- BaCu2Si2O7 (space group Pnma), Cu 2p core level, reference: copper, in space group 225: r2SCAN (remark: Divalent Cu's line probably comes out about 2 eV too low, so even the shift's sign may be wrong) binding energy from the valence band top 931.15 eV, binding energy shift -1.55 eV, screening part of the shift -0.90 eV